Computed values

r2SCAN ΔSCF on r2SCAN+rVV10 geometries run on bare β-Si3N4(0001), O atom (bonded to N, and to Si of the surface) of intact adsorbed N2O, coverage 0.67 per nm² (remark: its lab check passed, but had no case like this; the surface is metastable, as it has a lower form; less sure, as electrons probably drifted into a level that the hole pulls down) finished: EB(O 1s) (adsorbate-free surface E_vac = 0, calibrated to one experimental line) = 538.71 eV
B3LYP-D4/C-PCM with no outer waters run on [Y(H3SiO4)2(H2O)6]+ in water, dodecahedral, singlet, ligand bound by 2 O, protonated at O ×6; ligand, in any protonation state: silicate finished: highest harmonic vibrational frequency = 3841 cm^-1
r2SCAN meta-GGA run on zinc-blende InP (F-43m), Be on In's site next to a vacancy of P, charge +2 finished: avg. Bader charge (3 P sites, 5.6 Å from defect center) = -0.81 e
transition-state theory on r2SCAN+rVV10 run on α-cristobalite SiO2(101) with 4.9 single silanols per nm², reaction O-WF5* + H2Se → O-WF4(SeH)* + HF (co-reactant's ligand exchange; following O-H* + WF6 → O-WF5* + HF; the grafted W is bonded to one O of the surface), 1.63 nm² cell (remark: this method missed its lab check on barriers; a higher saddle may lie on the way; the products lie above the transition state) finished: log_10 r for barrier crossing from the gas phase (r in s⁻¹ per unoccupied site, p = 1 Torr, T = 100 °C) = -7.0, log_10 r for barrier crossing from the gas phase (r in s⁻¹ per unoccupied site, p = 1 Torr, T = 200 °C) = -5.6, log_10 r for barrier crossing from the gas phase (r in s⁻¹ per unoccupied site, p = 1 Torr, T = 300 °C) = -4.6, log_10 r for barrier crossing from the gas phase (r in s⁻¹ per unoccupied site, p = 1 Torr, T = 400 °C) = -4.0, lg(k/s⁻¹) for passage over the barrier from the adsorbed state at 100 °C = -2.0, lg(k/s⁻¹) for passage over the barrier from the adsorbed state at 200 °C = 0.4
r2SCAN-D4/SMD//B3LYP-D4 run on aqueous cleavage of the Ge-O bond of GeF3-OSi(OH)3 (a cluster model of a silicate of Ge) by water, 3 further explicit waters, in pure water, associative path (remark: this method missed its lab check) finished: activation free energy at 25 °C (largest rise from the reactants or any earlier minimum) = 44.4 kJ mol⁻¹, log10 of the Eyring rate constant per bond (s⁻¹) in pure water at 25 °C = 5.0
binary-encounter-Bethe (BEB) theory on G0W0 levels//ωB97X-D3(BJ) run on gaseous Ge(O)H, name: hydridooxogermanium (remark: this method missed its lab check) finished: maximum total ionisation cross section by electron impact = 5.63 Å²
r2SCAN meta-GGA run on an extra Ti atom in amorphous Ru50Zr50, relaxed from the largest voids, mean over sites (remark: a learned potential made the glass) finished: Bader charge of Ti at the transition state of the easiest hop = 0.89 e, volume of the Bader basin of Ti at the easiest hop's saddle = 12.5 Å³, atomic magnetic moment of Ti at the saddle of the minimum-barrier hop = 0 μB, NN distance of Ti (saddle point, lowest-barrier hop) = 2.31 angstrom
r2SCAN+rVV10 run on free-standing Hf0.5Zr0.5O2 slab (parent phase: monoclinic P21/c, orientation: (001), cation layers: 6), Hf and Zr in alternate planes, 2×1 cell, bare, doped with 1 Ge for Hf per 53 Å² cell, dopants in the second cation layer at the face with the lower vacuum level before doping (remark: not checked against measurements; the k-mesh can miss a band edge) finished: ionisation energy at the face with the higher vacuum level before doping = 7.74 eV, E_vac − E_VBM at the face with the lower vacuum level before doping = 7.38 eV, EA, face with the higher undoped vacuum level = 3.73 eV, EA of the face with the lower vacuum level before doping = 3.37 eV, computed band gap (counting any surface states) = 4.01 eV
optB88-vdW on rev-vdW-DF2 geometries run on clean RuO2(110) surface, ordered monolayer of the thiol C4H10S (R-SH → RS* + H*, R = butyl, H* on a surface anion), 3.4 molecules per nm², 2 per cell (remark: not checked against measurements; r2SCAN+rVV10's magnetism here may be an artefact; without spin, though the layer may be magnetic) finished: grafting energy per molecule from the vapour onto the ungrafted surface (favourable when negative) = -2.50 eV
r2SCAN meta-GGA run on Ge (Fd-3m), substitutional Pd on the Ge site at the 90° Shockley partial dislocation, Burgers vector 1/6⟨112⟩, line along ⟨110⟩, glide plane (111), core structure: glide set, with the double-period reconstruction, one defect per 16.1 Å of line (remark: this method missed its lab check in Si) finished: segregation energy from the bulk (charge state 0) to the dislocation core (charge state -2), Fermi level at mid-gap, sign chosen so that positive means attraction = 0.98 eV, defect–dislocation binding energy for q = 0, positive for attraction = 0.94 eV, defect–dislocation binding energy for q = -1, positive for attraction = 1.12 eV
r2SCAN molecular dynamics run on bare cubic TaN(100), recoil ejection of Ta from the surface, kick along the outward normal to the Ta atom, which has 5 Ta-N bonds to the surface and lies 0.35 Å below the highest atom, 0.77 nm² cell at 0 K (remark: not checked against measurements; r2SCAN probably overstates the slab's magnetism) finished: min. recoil energy required for ejection = 9.23 eV, ratio of the recoil energy threshold to the removal energy with atoms held fixed = 1.00
HISS run on a C vacancy near the interface of SiO2 on the polar faces of 4H-SiC (model 3), 3.2 Å into the 4H-SiC from interface 2, the C face, (000-1), of 4H-SiC against SiO2, at a site bonded to 4 Si (remark: one site in one model; a nearby site is lower; a lower state of another sort isn't counted; includes a wider rearrangement of the stack; the carrier is trapped on other atoms nearby; involves a charge that breaks a bond of the interface's own; the same calculation in HSE06 missed its lab check) finished: spacing of the (q/q−1) and (q+1/q) charge transition levels, U_eff = ε(q/q−1) − ε(q+1/q), at q = 0 = 2.21 eV
rev-vdW-DF2 run on bare GeO2(110) in the rutile structure, ordered monolayer of the alcohol C8H18O (R-OH → RO* + H*, R = octyl, H* on a surface anion), 2.8 molecules per nm², 1 per cell (remark: this kind of calculation missed its lab check; sensitive to the slab's thickness; such changes were mostly too negative) finished: coating-induced vacuum level shift without band bending = -1.66 eV
ωB97M-V//r2SCAN+rVV10 run on fluorinated α-Al2O3(0001) with 10.2 F/nm², ligand transfer F* + Zn(CH3)2 → CH3* + ZnF(CH3), which hands CH3 to a top Al atom (originally bonded to 2 O and 2 F), 1.37 nm² cell (remark: r2SCAN+rVV10 missed its lab check on barriers; a more strongly bound state lies off this path; the starting site has a lower form) finished: effective activation energy Ea,eff (largest uphill climb from any state to a later one, desorption included) = 1.17 eV
r2SCAN+rVV10 run on adsorbate-free β-Ga2O3(010), surface Ga atom (bonded to 3 O, and to O of the adsorbate; level with the adsorbate-free surface's top heavy atom) beside reacted AlMe2(OiPr) (split into C4H10AlO (on Ga and O) and CH3 (on Ga)), coverage 0.73 per nm² (remark: the surface is metastable, as it has a lower form; other products may be lower) finished: shortest Ga-O bond distance = 1.84 angstrom, d_max(Ga–O) = 1.87 angstrom, surface–adsorbate Ga–O bond length = 1.87 angstrom
PBEsol ΔSCF on r2SCAN+rVV10 geometries run on HfO2(001) (monoclinic, hydroxylated, bridging OH at 7.6 nm⁻²), F atom (in C4HF6; bonded to C, and to Hf of the surface) of reacted hexafluorobutadiene (turned into C4HF6 (with H from the slab, on Hf and O)), coverage 0.95 per nm² (remark: not checked against measurements; other products may be lower) finished: gas-phase-referenced F 1s CLS (C4F6, F bonded to C, F–C 1.35 Å) = -1.74 eV